Calculated properties

According to rev-vdW-DF2//r2SCAN+rVV10, the ligand transfer F* + Si(CH3)3(NMe2) → NMe2* + SiF(CH3)3, which hands NMe2 to a top In atom (originally bonded to 6 F) on (01-12) InF3 (1.17 nm² cell) (remark: r2SCAN+rVV10 missed its lab check on barriers; a lower path may exist; includes a rearrangement after desorption) has a largest cumulative energy rise from any state to a later one on the reaction and desorption pathway of 0.81 eV.
According to r2SCAN+rVV10, the reaction O-H* + NbF5 → O-NbF4* + HF (first ligand exchange) on (101) face of α-cristobalite (SiO2) bearing 4.9 single silanols (≡Si–OH) per square nanometre (1.63 nm² cell) (remark: this method missed its lab check on barriers; the path ends above the lowest product, and the step's own rise may be far lower) has an overall barrier Eb (biggest climb from any state to a downstream state, up to and including desorption) of 1.19 eV.
According to BEEF-vdW on rescaled rev-vdW-DF2 geometries, outward diffusion of F at the Ni-terminated δ-Ni2Si(100) surface (axes b < a < c, the most weakly bound atom of an adsorbed layer of 9.6 F atoms/nm² (5 per cell), with the others left on the surface, from its most stable site up to 2.15 Å deep to that on the surface) (remark: not checked against measurements; the layer reconstructs the surface, and other reconstructions may be lower; a whole plane shifted sideways, so it may depend on the slab's size; the saddle leads to a state with another adatom moved) has an overall energy barrier without zero-point correction of 0.21 eV.
At the BEEF-vdW on rescaled rev-vdW-DF2 geometries level, inward diffusion of O at the Si/Ti-terminated Ti5Si3(0001) surface (the most weakly bound atom of an adsorbed layer of 4.2 O atoms/nm² (2 per cell), with the others left on the surface, from its most stable site up to 2.15 Å deep to that 2.15 to 4.3 Å deep) (remark: not checked against measurements) shows an overall energy barrier without zero-point correction of 2.04 eV.